First-principles data

crystal	space group	method	remark	result
Ag5ScF8	No. 5	r2SCAN+SOC	The undoped crystal's own electrons and holes change the coefficient by 10 μV/K or more up to 10¹⁹ per cm³ at 900 K, and the second set's often at heavier doping and lower temperature too. Those values, of which some even have their sign reversed, hang on the gap, and on giving electrons and holes the same relaxation time. r2SCAN usually makes a gap too narrow. HSE06 gives these bands a gap of 2.71 eV; The holes are so heavy that they may hop rather than move in bands, which the calculation assumes	intrinsic electron or hole concentration at 900 K 1.4e+17 cm^-3
KLaGeS4	No. 4	r2SCAN+rVV10	-	atomic volume 26.2 Å³ per atom